Calculations on LiMnBi in P4/nmm with PBEsol (remark: not the ground state; doubtful) yield a magnetocrystalline anisotropy (positive for an easy axis) of 0.808 meV/atom and a magnetocrystalline anisotropy per volume (positive for an easy axis) of 5.654 MJ/m³.
With PBEsol, we obtain for Mn1 Te5 in Cmmm, no. 65 (remark: not the ground state; doubtful) a magnetocrystalline anisotropy (positive for an easy axis) of 0.069 meV/atom.
Calculations on Cu1 Mn1 S2 in R-3m, no. 166 (at the lattice parameters of MnPdS2) with PBEsol (remark: doubtful) yield a magnetocrystalline anisotropy (positive for an easy axis) of -0.085 meV/atom and a magnetocrystalline anisotropy per volume (positive for an easy axis) of -0.893 MJ/m³.
Calculations on Fe4 Hf1 Zr1 in F-43m, no. 216 (-2% axial strain in the [001] direction) with LDA (remark: doubtful) yield a magnetocrystalline anisotropy (positive for an easy axis) of -0.035 meV/atom, a magnetocrystalline anisotropy per volume (positive for an easy axis) of -0.430 MJ/m³, an orbital moment of the most magnetic element of 0.058 μB, an energy relative to the unstrained cell of 1.807 meV/atom and a uniaxial stress, positive in tension of -2.564 GPa.
Calculations on FePd6Ir in P4/mmm with PBEsol (remark: doubtful) yield a magnetocrystalline anisotropy (positive for an easy axis) of 0.234 meV/atom and a magnetocrystalline anisotropy per volume (positive for an easy axis) of 2.645 MJ/m³.
With PBEsol, we obtain for Fe3 Ta2 V1 in R-3m, no. 166 (+1.5% (0001) biaxial strain) (remark: doubtful) a magnetocrystalline anisotropy (positive for an easy axis) of 0.191 meV/atom and a magnetocrystalline anisotropy per volume (positive for an easy axis) of 2.343 MJ/m³.
With PBEsol, we obtain for MnIrCoAl in P4/nmm (+2.4% uniaxial strain along [001]) (remark: doubtful) a magnetocrystalline anisotropy (positive for an easy axis) of 0.395 meV/atom and a magnetocrystalline anisotropy per volume (positive for an easy axis) of 5.042 MJ/m³.
Calculations on TaMnPt6 in P4/mmm with rVV10 (remark: doubtful) yield a magnetocrystalline anisotropy (positive for an easy axis) of 0.092 meV/atom and a magnetocrystalline anisotropy per volume (positive for an easy axis) of 0.920 MJ/m³.
With PBEsol, we obtain for Fe4PtPdNi2 in Cmmm (remark: doubtful) a magnetocrystalline anisotropy (positive for an easy axis) of -0.078 meV/atom and a magnetocrystalline anisotropy per volume (positive for an easy axis) of -1.040 MJ/m³.
With LDA, we obtain for C1 Fe2 Sn1 W1 in P4/mmm, no. 123 (-1% (001) biaxial strain) (remark: doubtful) a magnetocrystalline anisotropy (positive for an easy axis) of -0.011 meV/atom, a magnetocrystalline anisotropy per volume (positive for an easy axis) of -0.145 MJ/m³, an orbital moment of the most magnetic element of 0.059 μB, an energy relative to the unstrained cell of 3.273 meV/atom and a mean in-plane stress, positive in tension of -3.713 GPa.
With PBEsol, we obtain for Co2 Ni1 Pd2 in I4mm, no. 107 (remark: doubtful) a magnetocrystalline anisotropy (positive for an easy axis) of -0.069 meV/atom and a magnetocrystalline anisotropy per volume (positive for an easy axis) of -0.912 MJ/m³.
With PBEsol, we obtain for Fe1 Rh5 in P4/mmm, no. 123 (P = 5 GPa) (remark: not the ground state; doubtful) a magnetocrystalline anisotropy (positive for an easy axis) of -0.029 meV/atom and a magnetocrystalline anisotropy per volume (positive for an easy axis) of -0.356 MJ/m³.
Calculations on Co1 Ge1 Mn2 in P4/mmm, no. 123 with PBEsol (remark: doubtful) yield a magnetocrystalline anisotropy (positive for an easy axis) of 0.099 meV/atom and a magnetocrystalline anisotropy per volume (positive for an easy axis) of 1.369 MJ/m³.
With PBEsol, we obtain for Co2 Cu3 Mo1 in P-6m2, no. 187 (at the lattice parameters of MoRu3Co2) (remark: doubtful) a magnetocrystalline anisotropy (positive for an easy axis) of -0.088 meV/atom, a magnetocrystalline anisotropy per volume (positive for an easy axis) of -1.109 MJ/m³ and an orbital moment of the most magnetic element of 0.097 μB.
Calculations on H2 Mn1 in I4/mmm, no. 139 (P = 5 GPa) with PBEsol (remark: not the ground state; doubtful) yield a magnetocrystalline anisotropy (positive for an easy axis) of -0.194 meV/atom and a magnetocrystalline anisotropy per volume (positive for an easy axis) of -5.690 MJ/m³.
Calculations on Fe4 Ni1 Pt1 in P6/mmm, no. 191 (-2% (0001) biaxial strain) with PBEsol (remark: doubtful) yield a magnetocrystalline anisotropy (positive for an easy axis) of -0.397 meV/atom and a magnetocrystalline anisotropy per volume (positive for an easy axis) of -5.748 MJ/m³.
With PBEsol, we obtain for Cu1 Fe1 Ir6 in P4/mmm, no. 123 (remark: doubtful) a magnetocrystalline anisotropy (positive for an easy axis) of 0.044 meV/atom and a magnetocrystalline anisotropy per volume (positive for an easy axis) of 0.528 MJ/m³.
Calculations on Ni4 Rh1 in I4/mmm, no. 139 (+1% (001) biaxial strain) with PBEsol (remark: doubtful: differences from other cells or methods may come from unequal k-meshes, smearings or other settings) yield a magnetocrystalline anisotropy (positive for an easy axis) of 0.009 meV/atom and a magnetocrystalline anisotropy per volume (positive for an easy axis) of 0.129 MJ/m³.
Calculations on Al4 Mn1 Ni2 in R-3m, no. 166 with PBEsol (remark: doubtful) yield a magnetocrystalline anisotropy (positive for an easy axis) of -0.023 meV/atom and a magnetocrystalline anisotropy per volume (positive for an easy axis) of -0.285 MJ/m³.
With LDA, we obtain for S2 Se2 Sn1 V1 in P-3m1, no. 164 (remark: doubtful) a magnetocrystalline anisotropy (positive for an easy axis) of -0.029 meV/atom.
With PBEsol, we obtain for Mn2 Pd1 Pt1 in Pmmm, no. 47 (remark: not the ground state; doubtful) a magnetocrystalline anisotropy (positive for an easy axis) of -0.276 meV/atom and a magnetocrystalline anisotropy per volume (positive for an easy axis) of -3.073 MJ/m³.
Calculations on Y2Ir2Co in Immm (at 15 GPa) with PBEsol (remark: doubtful) yield a magnetocrystalline anisotropy (positive for an easy axis) of 0.202 meV/atom and a magnetocrystalline anisotropy per volume (positive for an easy axis) of 1.887 MJ/m³.
With rVV10, we obtain for Fe3 Sn1 Te2 in P6_3/mmc, no. 194 (remark: doubtful) a magnetocrystalline anisotropy (positive for an easy axis) of 0.372 meV/atom.
Calculations on Y3FeAl5 in P-62m with PBEsol (remark: not the ground state; doubtful) yield a magnetocrystalline anisotropy (positive for an easy axis) of 0.037 meV/atom.
With PBEsol, we obtain for Co3 Pd1 in P-6m2, no. 187 (remark: doubtful) a magnetocrystalline anisotropy (positive for an easy axis) of 0.092 meV/atom and a magnetocrystalline anisotropy per volume (positive for an easy axis) of 1.278 MJ/m³.
With PBEsol, we obtain for MnFe5In4 in P4/mmm (remark: doubtful) a magnetocrystalline anisotropy (positive for an easy axis) of -0.084 meV/atom.
With LDA, we obtain for Co7 Mn1 in Fm-3m, no. 225 (remark: doubtful) a magnetocrystalline anisotropy (positive for an easy axis) of 0.000 meV/atom, a magnetocrystalline anisotropy per volume (positive for an easy axis) of 0.000 MJ/m³ and an orbital moment of the most magnetic element of 0.020 μB.
With rVV10, we obtain for Al3 Co3 Ta1 W1 in Pmm2, no. 25 (remark: doubtful) a magnetocrystalline anisotropy (positive for an easy axis) of 0.003 meV/atom, a magnetocrystalline anisotropy per volume (positive for an easy axis) of 0.038 MJ/m³ and an orbital moment of the most magnetic element of 0.040 μB.
With PBEsol, we obtain for Co4 Ni1 Pt1 in P-6m2, no. 187 (remark: doubtful) a magnetocrystalline anisotropy (positive for an easy axis) of 0.099 meV/atom and a magnetocrystalline anisotropy per volume (positive for an easy axis) of 1.389 MJ/m³.
With PBEsol, we obtain for isoferroplatinum (FePt3) (-0.8% (001) biaxial strain) (remark: not the ground state; doubtful) a magnetocrystalline anisotropy (positive for an easy axis) of 0.127 meV/atom and an orbital moment of the most magnetic element of 0.079 μB.
Calculations on Co1 Cu2 Pt2 in P-3m1, no. 164 (-1.2% axial strain in the [0001] direction) with PBEsol (remark: doubtful) yield a magnetocrystalline anisotropy (positive for an easy axis) of 0.055 meV/atom and a magnetocrystalline anisotropy per volume (positive for an easy axis) of 0.684 MJ/m³.
Calculations on Co3Pt5 in P4/mmm with PBEsol (remark: doubtful) yield a magnetocrystalline anisotropy (positive for an easy axis) of -0.109 meV/atom and a magnetocrystalline anisotropy per volume (positive for an easy axis) of -1.300 MJ/m³.